First-principles data

WSeTe, sheet / GGA-PBE / mean distance to the nearest neighbour 2.620 Å / height between the outermost atoms 3.499 Å / lattice constant a 3.438 Å / mean distance from the W site to its 6 nearest neighbours 2.648 Å
Sn₂Se₃Te (P3m1, trigonal), on the lattice of Mo2Se3Te / PBE+D3(BJ) / mean distance to the nearest neighbour 2.779 Å / mean distance from the Sn site to its 6 nearest neighbours 2.868 Å
wurtzite InP, +1.6% uniaxial strain along [1-100], other dimensions held / GGA-PBEsol / mean distance to the nearest neighbour 2.556 Å / shortest distance from P to its first shell of neighbours 2.556 Å / longest distance from P to its first shell of neighbours 2.563 Å
Cu2NiSn (Pm), +4.5% shear strain between [001] and [010] / DFT-LDA / mean distance to the nearest neighbour 2.534 Å / shortest distance from Ni to its first shell of neighbours 2.524 Å / longest distance from Ni to its first shell of neighbours 2.801 Å
Nb-Pt-Ni compound NbPtNi (Imm2, orthorhombic), on the lattice of VPtNi / GGA-PBEsol / mean distance to the nearest neighbour 2.572 Å / mean distance from the Nb site to its 12 nearest neighbours 2.619 Å
manganese zirconium lead oxide (Mn₂ZrPbO₆) (R3, rhombohedral), on the lattice of Mn2ZrSnO6 / GGA-PBEsol / mean distance to the nearest neighbour 2.005 Å / mean distance from the Pb site to its 6 nearest neighbours 2.522 Å
potassium niobium selenide (KNbSe₂) (P6₃/mmc, hexagonal), -3% biaxial strain in the (0001) plane, other dimensions held / GGA-PBE / mean distance to the nearest neighbour 2.755 Å / shortest distance from Se to its first shell of neighbours 2.616 Å / longest distance from Se to its first shell of neighbours 2.616 Å
Ni-Ag-Sn compound Ni₂AgSn (Fm3̄m, cubic), +3.6% biaxial strain in the (110) plane, other dimensions held / GGA-PBEsol / mean distance to the nearest neighbour 2.661 Å / shortest distance from Ag to its first shell of neighbours 2.681 Å / longest distance from Ag to its first shell of neighbours 2.718 Å